DFT results

1. Pt$_2$S$_2$ClF$_3$ (P1): r²SCAN+rVV10 calculated band gap 2.15 eV
2. InGa$_2$AlAs$_4$ (Pmm2): GW (G₀W₀@HSE06) calculated band gap 1.59 eV
3. ZrHfGeS$_6$ (P3m1), in the unit cell of ZrTiGeS$_6$: MVS calculated band gap 0.85 eV
4. YAlO$_3$ (Pnma), under uniaxial strain of +2.4% in the [100] direction, other dimensions fixed: DD-r²SCANH calculated band gap 8.61 eV